LDA gives tetragonal Sb₄PI (P4mm) a density of states N(E) averaged over approximately EF ± 0.2 eV of 0.493 states/eV per atom.

LDA predicts that hexagonal Ru₂Si (P6₃/mmc) has a density of states N(E) averaged over approximately EF ± 0.2 eV of 1.293 states/eV per atom.

AM05 predicts that tetragonal Sr₂TiRuO₆ (I4/m) (+1.6% biaxial strain in the (001) plane, other dimensions held) has a density of states N(E) averaged over approximately EF ± 0.2 eV of 0.329 states/eV per atom, a DOS spin polarization near EF of -34.47 % and a largest on-site spin moment of 1.303 μB.

PBEsol gives monoclinic W₃MoIr₂Cu₂ (Pm) a density of states N(E) averaged over approximately EF ± 0.2 eV of 0.703 states/eV per atom.

PBEsol gives cubic Cr₃Ge (Pm3̄m) a density of states N(E) averaged over approximately EF ± 0.2 eV of 1.425 states/eV per atom and an avg. Fermi velocity vF of 2.326 10⁵ m/s.

revPBE gives B2 CoAl (Pm-3m) (at 20 GPa) a density of states N(E) averaged over approximately EF ± 0.2 eV of 0.374 states/eV per atom and an avg. Fermi velocity vF of 3.405 10⁵ m/s.

PBE predicts that rhombohedral TaWC₂ (R3̄m) (+2.4% uniaxial strain along [0001]) has a density of states N(E) averaged over approximately EF ± 0.2 eV of 0.383 states/eV per atom, an avg. Fermi velocity vF of 7.529 10⁵ m/s, a strain energy of 8.108 meV/atom and a uniaxial stress σ (positive in tension) of 9.845 GPa.

LDA predicts that InLiO (P4/mmm) has a density of states N(E) averaged over approximately EF ± 0.2 eV of 0.144 states/eV per atom.

PBE gives rhombohedral HfTa₄C₂N₃ (R3m) (at 8 GPa) (remark: doubtful) a density of states N(E) averaged over approximately EF ± 0.2 eV of 0.277 states/eV per atom.

RPBE gives LiAgFeTe2 (C2/m) (remark: not the ground state) a density of states N(E) averaged over approximately EF ± 0.2 eV of 0.734 states/eV per atom, a DOS spin polarization near EF of -62.61 % and a largest on-site spin moment of 2.813 μB.

revPBE gives cubic Ti₆IrAu (Pm3̄) a density of states N(E) averaged over approximately EF ± 0.2 eV of 1.217 states/eV per atom.

PBE predicts that Mo3C2 (P63/mmc) (at 8 GPa) has a density of states N(E) averaged over approximately EF ± 0.2 eV of 0.566 states/eV per atom.